| crystal | space group | system | functional | remark | result |
|---|---|---|---|---|---|
| NbPt3Se6Te2 | P3m1 | - | r²SCAN+rVV10 | - | DOS near E_F (about ±0.4 eV) 0.365 states/eV per atom |
| Ru3In2B2 | Cmmm | - | r2SCAN | - | bulk modulus B 193 GPa |
| orthorhombic AgCuSc₂Te₄ | Ima2, orthorhombic | - | WC | doubtful: it includes the strain energy of another functional's geometry | formation energy from the elements -0.73 eV/atom |
| hexagonal ordered Fe₃Al₀.₅Ga₀.₅Si₂ | P6/mmm, hexagonal | - | HSE06 | - | net magnetization 1.06 μB/atom |
| cubic ordered Zn₀.₂₅Hg₀.₇₅S | P-43m, cubic | - | PBEsol | - | atomic volume 23.8 Å³ per atom |
| tetragonal F₄Gd₃S₂ | I4/mmm, tetragonal | +3% [001] uniaxial strain | WC | doubtful: the average over energy may be far from the value at the Fermi level itself, and can even change the other way | DOS near E_F (about ±0.2 eV) 2.727 states/eV per atom |
| tetragonal FeNaP | P4/nmm, tetragonal | at p = 3 GPa | rSCAN | - | theoretical electronic band gap 0.00 eV |
| rhombohedral As₄Ga₆InSb₃ | R3m, rhombohedral | - | r2SCAN | - | atomic volume 26.2 Å³ per atom |
| Zr2AlO5 | Cmcm | - | PBEsol | - | atomic volume 12.4 Å³ per atom |
| C2H8ClNOGe | P-1 | at 3 GPa | r2SCAN | - | theoretical E_g (direct) 4.561 eV |
| orthorhombic AgAl₃Y₄ | Pmm2, orthorhombic | - | PBEsol | - | atomic volume 23.8 Å³ per atom |
| tetragonal ordered AgAl₀.₅Ga₀.₅Se₂ | I-4, tetragonal | (001) plane strained biaxially by +1.6% | r2SCAN | - | hole eff. mass (directional harmonic avg.) 0.393 m_0; E(ε) − E(0) 1.920 meV atom⁻¹; mean biaxial stress (tension positive) 0.785 GPa |